Calculated properties

Sr$_{3}$SbBO$_{3}$ (P6$_{3}$/mmc, hexagonal) / r2SCAN+U, at the ground state's structure / estimated depth of the Eu²⁺ 5d level below the conduction band minimum: 0.55 eV
Ba$_{2}$Sr(BO$_{3}$)$_{2}$ (C2/m, monoclinic), site: Ba / r2SCAN+U, at the ground state's structure / estimated depth of the Eu²⁺ 5d level below the conduction band minimum: 0.58 eV